Calculated properties

Compound	Space group	Case	Functional	Remark	Result
platinum palladium vanadium silicide PtPdV₆Si₄	Pm, monoclinic	-1% uniaxial strain parallel to [010]	PET-OMat-S (machine-learned potential)	-	V/N 13.6 Å³/atom
HfTeF2	Pmmn	-	PBEsol	-	V/N 15.0 Å³/atom
Cr-Ni-Al compound CrNi₂Al	Pm-3m, cubic	-	MS-PBEl	not the ground state	net magnetic moment μ 0.77 μ_B/atom
Nb-Co-Mo compound NbCo₄Mo₅	P4/mmm, tetragonal	-	PET-OMat-S (machine-learned potential)	doubtful: it relaxed to a cell whose proportions differ from the given one's by over 8%	E_form 0.19 eV per atom
HfV6P4	P-6m2	on the lattice of HfCr6P4	r2SCAN	-	D(E) averaged from about 0.4 eV below to about 0.4 eV above E_F 0.729 states/eV per atom; G_Hill 100.5 GPa; Hill Young's modulus E_H 270.6 GPa; elastic tensor component C11 429.5 GPa; elastic tensor component C12 267.5 GPa; elastic tensor component C13 217.1 GPa
Ga₄Al₂P₃As₃	Pm, monoclinic	-	PBEsol	-	hole effective mass (harmonic mean over directions) 0.180 mₑ
ordered Hg₀.₄Zn₀.₆Se₀.₄S₀.₂Te₀.₄	P1, triclinic	P1 ordered phase, 54% dissimilar pairs	SevenNet-l3i5 (machine-learned potential)	-	V/N 27.8 Å³/atom
carbon ditelluride	Pbcn, orthorhombic	-	HSE06+D3	-	computed E_g^dir 1.608 eV; hole effective mass (harmonic mean over directions) 0.494 mₑ
calcium gallium germanide Ca₅Ga₄Ge	P4/mmm, tetragonal	-	HSE06	-	computed electronic band gap 0.00 eV
Mn-Ga-Al compound MnGa₂Al₆	P-62c, hexagonal	-	PBEsol+SOC	-	D(E) averaged from about 0.4 eV below to about 0.4 eV above E_F 0.316 states/eV per atom
ordered Cd₁.₅Zn₀.₅Ag	Cmmm, orthorhombic	-	MACE-MPA-0 (machine-learned potential)	-	V/N 19.2 Å³/atom
YPt2NiGa4	R-3m	-	SevenNet-l3i5 (machine-learned potential)	-	lowest ω_opt(Γ) (< 0 if imaginary) 51.23 cm⁻¹
calcium copper antimonide CaCu₄Sb₁₂	Im-3, cubic	-	PET-OMat-S (machine-learned potential)	-	polycrystalline longitudinal elastic wave velocity v_l 3.421 km/s; shear sound speed (polycrystalline) 1.476 km/s; θ_D from the mean sound velocity 168.6 K
Cr-Fe-Pt compound CrFePt₆	P4/mmm, tetragonal	(110) plane strained biaxially by -1.6%	r2SCAN	-	unit-cell edge length a 5.515 Å; lattice constant c 3.842 Å; ρ_calc 18.18 g cm⁻³; average nearest-neighbour interatomic distance 2.712 Å; minimum distance from Pt to its nearest neighbors 2.711 Å; maximum first-shell Pt–neighbour separation r_max 2.777 Å
tin monoxide	Pca2₁, orthorhombic	+3% [100] uniaxial strain, lateral dimensions fixed	r2SCAN+rVV10	-	average nearest-neighbour interatomic distance 2.107 Å; minimum distance from O to its nearest neighbors 2.107 Å; maximum first-shell O–neighbour separation r_max 2.130 Å
ordered Sc₀.₆Ga₀.₄N	I-4m2, tetragonal	keeping the In₃Ga₂N₅ lattice	PBEsol	-	G_Hill 57.51 GPa; Hill Young's modulus E_H 150.1 GPa; elastic tensor component C11 237.9 GPa; elastic tensor component C12 44.17 GPa; elastic tensor component C13 100.7 GPa
ordered CaS₀.₅Se₀.₅	I-42d, tetragonal	-	HSE06	-	computed E_g^dir 4.267 eV
α′-CoFe	-	-	BEEF-vdW	-	orbital contribution to the magnetic moment of the most magnetic element 0.060 Bohr magnetons
silver tetracyanoborate	P-43m, cubic	(001) plane strained biaxially by +1.6%	r2SCAN	-	V/N 18.9 Å³/atom
CdGa4P4Se	R3m	on the lattice of CdGa4As4Se	AK13	-	hole effective mass (harmonic mean over directions) 0.298 mₑ
zirconium tantalum germanide Zr₂Ta₂Ge₃	C2/m, monoclinic	-	PET-OMAD-S (machine-learned potential)	-	V/N 17.9 Å³/atom
yttrium nickel palladium arsenide Y₂NiPdAs₂	Pmc2₁, orthorhombic	-	HSE06	-	D(E) averaged from about 0.4 eV below to about 0.4 eV above E_F 0.249 states/eV per atom
ordered Cd₀.₂₅Hg₀.₂₅Zn₀.₅Te	Pm, monoclinic	(001) plane strained biaxially by -1.2%	HSE06	-	unit-cell edge length a 7.305 Å; cell parameter along the b axis 4.425 Å; lattice constant c 7.835 Å; ρ_calc 6.256 g cm⁻³; average nearest-neighbour interatomic distance 2.695 Å; minimum distance from Te to its nearest neighbors 2.647 Å
lead manganese tungsten oxide PbMnWO₆	P312, trigonal	moments alternating up-down-up-down	HSE06	-	net magnetic moment μ 0.00 μ_B/atom